Computed values

- Cu1 Na3 O2 [Ibam], neutral missing Cu atom, relative to the pure elements, supercell of 24 atoms: PET-OMat-S (machine-learned potential) energy of formation 1.30 eV
- Ge5SnN8 [Pm], neutral N vacancy (site 4 of 8), 28-atom cell, from the pure elements: r²SCAN energy of formation 2.87 eV
- WMoS2Se2 [P3m1], neutral Se-on-Mo antisite, under -1.5% of biaxial strain in the (0001) plane, 24-atom cell, from the pure elements: LDA (remark: doubtful: it includes the strain energy of another functional's geometry) energy of formation 5.93 eV
- ordered Sb2Se1.5Te1.5 [P1], neutral Te antisite on the Se site (site 2 of 3), relative to the pure elements, supercell of 30 atoms: PET-OMat-S (machine-learned potential) (remark: doubtful: it includes the strain energy of another functional's geometry) energy of formation 0.23 eV
- rutile RhO2, neutral native O interstitial, O-rich limit, 24-atom supercell: SevenNet-0 (machine-learned potential) energy of formation 1.87 eV
- Ag1 P4 Ti1 Zn3 [P-43m], neutral missing Ti atom, relative to the pure elements, supercell of 36 atoms: r²SCAN energy of formation 5.08 eV
- NbWMo2S8 [Pmm2], neutral W-on-Mo antisite (site 2 of 2), 24-atom cell, from the pure elements: PET-MAD-S 1.6 (machine-learned potential) (remark: doubtful: it includes the strain energy of another functional's geometry) energy of formation 0.20 eV
- Al1 La1 Ru1 [Imma], neutral missing Ru atom, biaxially strained by +2.25% in the (001) plane (ordered-cell indices), supercell of 24 atoms, chemical potentials of the pure elements: PBE energy of formation 0.96 eV
- C2 Ta1 Zr1 [P4/mmm], neutral Ta antisite on the Zr site, relative to the pure elements, supercell of 32 atoms: PET-MAD-S 1.6 (machine-learned potential) energy of formation 0.50 eV
- Ba1 O3 Ta1 [Pm-3m], neutral missing Ta atom, relative to the pure elements, supercell of 35 atoms: PBEsol energy of formation 1.20 eV
- Na1 P1 Sn1 [P63mc], neutral native P interstitial, relative to the pure elements, supercell of 24 atoms: LAK (remark: doubtful: it includes the strain energy of another functional's geometry) energy of formation 1.73 eV
- Ba2SrTi3O9 [P4mm], neutral O vacancy (site 3 of 6), 30-atom cell, from the pure elements: SevenNet-0 (machine-learned potential) energy of formation 5.44 eV
- Al3 As2 P1 [P3m1], neutral As antisite on the P site, relative to the pure elements, supercell of 24 atoms: r²SCAN (remark: doubtful: it includes the strain energy of another functional's geometry) energy of formation 0.13 eV
- Al3 As1 P1 Sb1 [P3m1], neutral missing As atom, relative to the pure elements, supercell of 24 atoms: r²SCAN energy of formation 4.40 eV
- K1 Li1 O6 Ta2 [R3], neutral missing O atom (4-fold site), relative to the pure elements, supercell of 30 atoms: r²SCAN+D3(BJ)-ATM (remark: doubtful: it includes the strain energy of another functional's geometry) energy of formation 6.62 eV
- Nb1 S1 Se7 W3 [P3m1], neutral missing Se atom (site 6 of 7), relative to the pure elements, supercell of 36 atoms: PET-MAD-S 1.6 (machine-learned potential) (remark: doubtful: it includes the strain energy of another functional's geometry) energy of formation 3.40 eV